Formula, Symmetry, System, Theory, Remark, Result
Ru, "P63/mmc, No. 194", "cleavage fracture on a (0001) plane decorated with Cu_Ru substitutional defects, Cu areal density 7.9 nm⁻², i.e. 1 per 2 in-plane primitive cells, uncharged cell, interlayer spacing 2.13 Å at the cut", r2SCAN, r2SCAN probably overstates the clean faces' magnetism, traction (at a rigid opening of 0.25 Å) 26.5 GPa; traction (at a rigid opening of 0.45 Å) 32.3 GPa; traction (at a rigid opening of 0.55 Å) 32.9 GPa; traction (at a rigid opening of 0.65 Å) 32.4 GPa; traction (at a rigid opening of 0.9 Å) 28.5 GPa; traction (at a rigid opening of 1.4 Å) 17.3 GPa
N at the Σ9 (114)[1-10] symmetric tilt boundary in face-centred cubic Rh, -, "interstitial solute, N/A = 3.26 nm⁻²", r2SCAN, -, "shortest N-Rh distance 1.91 Å; Bader charge of the N solute -0.78 e; expansion normal to the boundary, relative to the clean one 0.27 Å"
sapphire (Al2O3), -, "Si atom occupying an Al lattice site adjacent to a La atom occupying an Al lattice site (SiAl–LaAl), energetically preferred configuration in each charge state", DD-r2SCAN, the pair may not be bound; not checked against measurements, transition level above valence band (+2/+1) 1.44 eV; pressure coefficient of the transition level's height above the valence band (+2/+1) -9 meV/GPa; pressure coefficient of the transition level's depth below the conduction band (+2/+1) 60 meV/GPa
AuAl2, "Fm-3m, No. 225", Na atom occupying an Al lattice site (NaAl), optB86b-vdW on r2SCAN geometries, not checked against measurements, solution energy (against bulk Na and bulk Al) 1.14 eV
ZrC, "Fm-3m, No. 225", "molybdenum impurity atoms dissolved, rich limits from the elemental reference phases or the onset of spontaneous vacancy formation, neglecting secondary compound phases", RPBE on r2SCAN geometries, the same calculation in r2SCAN missed its lab check; this route is in doubt, "equilibrium activation energy of diffusion by Zr vacancies, from its most stable site (Zr-rich) 11.10 eV; equilibrium activation energy of diffusion by Zr vacancies, from its most stable site (C-rich) 10.22 eV"
the aqueous oxidation of the Si-Si bond of SiH(OSiH3)(SiH3)-SiH3 (a cluster model of silicon's native oxide) by H2O2 with HCl, -, "3 further explicit waters, etchant at 1 mol/L, its parts already together, one-step oxidation", ωB97M-V/SMD//B3LYP-D4, this method missed its lab check, gas-phase electronic part of the Gibbs energy barrier at 25 °C 120.6 kJ/mol; continuum solvation part of the Gibbs energy barrier at 25 °C -58.0 kJ/mol; zero-point part of the Gibbs energy barrier at 25 °C -4.2 kJ/mol; thermal enthalpy part of the Gibbs energy barrier at 25 °C -0.4 kJ/mol; entropic (-TΔS) part of the Gibbs energy barrier at 25 °C 55.2 kJ/mol
"vacancy-compensated Pr-doped HfO2 in the antipolar Pbca structure, 6.25% Pr on cation sites, 1.56% V_O on O sites", -, "0 GPa, Hf30Pr2O63 quasirandom supercell, single configuration", PBEsol, not checked against measurements, energy relative to the polar Pca21 phase -9.5 meV per formula unit
O vacancy occupied by a single H atom in amorphous In-Hf-Zn-O (In:Hf:Zn = 3:1:2), -, "-1 charge state, H coordinated to two In (1.91, 2.17 Å) and one Hf (2.32 Å), nearest O 2.66 Å from H", r2SCAN, a learned potential made the glass; this method's wavenumbers just missed their lab check, highest harmonic wavenumber of H 1229 cm-1; Bader charge of H -0.53 e
anatase TiO2 co-doped with 1 Dy and 1 Ta on Ti sites per 16 formula units, -, "most stable of the configurations tested, unstressed P1 structure, axes as in ideal anatase with a ≤ b, single-domain constant-strain values at 0 K", LDA, "the same calculation in r2SCAN+rVV10 missed its lab check; a very soft mode makes the permittivity uncertain along one axis; the cell is polar, so this may be a frozen ferroelectric's response", mean static permittivity 61.6; static permittivity along a 110; static permittivity along b 49.1; static permittivity along c 25.4
adsorbate-free Co (0001) facet, -, "surface Co atom (bonded to 9 Co, and to Ga of the adsorbate; level with the adsorbate-free surface's top heavy atom; one of 3 alike) beside the adsorbed product of the step GaMe3 → GaMe2* + Me*, adsorbed at an areal density of 1.19/nm²", RPBE ΔSCF on r2SCAN+rVV10 geometries, "its lab check passed, but had no case like this; its calibration, in a metal, may not carry over; the product may have lower forms; about the mean of a spin-split line", "core-level Co 2p3/2 binding energy (from the Fermi level, calibrated to one measured line) 778.19 eV"
CH3CNC(CH)CH2 adsorbed on the Al/Cu-terminated (101) surface of θ-CuAl2, -, -, r2SCAN+rVV10//rev-vdW-DF2, the same calculation in rev-vdW-DF2 missed its lab check, "formation energy (against CH4(g), NH3(g) and H2(g)) 6.76 eV"
"amorphous multicomponent oxide with In, Ga and Zn cations in a mole ratio of 3:1:1", -, "In atom (neighbours O at 2.10, 2.11, 2.12, 2.22 and 2.26 Å; nearest metal Zn at 3.04 Å), pristine structure from quench run 7", r2SCAN ΔSCF, not checked against measurements; a learned potential made the glass, core-level In 3d binding-energy shift (relative to its element's mean in the defect-free film) 0.38 eV